First-principles data

According to r²SCAN, Sc2Ti2O7 (C2/m) has an E_f of -3.56 eV per atom. At the r²SCAN level, BiGaTeO6 (P312) shows a density of 7.21 g/cc, an E_hull (compound itself excluded from the hull) of -19 meV atom⁻¹ and a cohesion energy of 4.20 eV per atom. At the RPBE level, the (001) face of CaNiN (P4_2/mmc) (remark: on (001), C next to Ca, N and Ni, O to Ca and Ni) shows a RPBE dissociative adsorption energy of CO2 (adjacent fragments) of 0.19 eV. At the r²SCAN level, a neutral vacancy on the N sublattice in Sr2ZnN2 (I4/mmm) shows a ΔM_tot per vacancy of 0.00 μ_B. At the r2SCAN+rVV10 level, Sc3PN (Cmcm) shows a magnetization M of 0.00 μB per atom. According to RPBE, the (11-23) face of Zr3N (R-3c) has a RPBE ΔE_ads(*H) of -1.258 eV. At the r2SCAN+rVV10 level, Ga2TeSe2 (Cc) shows a magnetization M of 0.00 μB per atom. According to r²SCAN, Ti3GeN2 (P6_3/mmc) has a mean linear thermal expansion coefficient at room temperature within the full quasi-harmonic approximation (r2SCAN) of 9.5 10⁻⁶/K and a fraction of the positive contribution to thermal expansion canceled by modes with negative Grüneisen parameters at room temperature (r2SCAN) of 0.00 %. According to r²SCAN, the (211) face of Sc2PdAg (Fm-3m) has a vacuum work function of 3.39 eV. At the r²SCAN level, Na2CuTaSe4 (Fddd) shows a calculated band gap of 2.01 eV. At the the study of a molecule's splitting in DFT (r2SCAN, on a path from the gas that only a learned potential relaxed) level, the (0001) face of LaNi2Si (R-3m) (remark: on the La side of (0001)) shows an energy barrier for dissociating gaseous H2O on the surface (r²SCAN) of 0.00 eV. According to r2SCAN+rVV10, Li2In2SiSe6 (Cc) has a modulus of rigidity (G) of 17 GPa and a Young's modulus of 42 GPa. At the r2SCAN+rVV10 level, Ni3Cu7 (C2/m) shows an E_f of 0.04 eV per atom. According to r²SCAN, CaPd6Bi (P4/mmm) has a modulus of rigidity (G) of 44 GPa and a Young's modulus of 118 GPa. At the r2SCANh level, Ca7Ti8SnTe8O48 (P312) shows a calculated band gap of 2.13 eV. According to GLLB-SC, KBiTe2 (R-3m) has an electronic band gap (DFT, GLLB-SC) of 2.12 eV.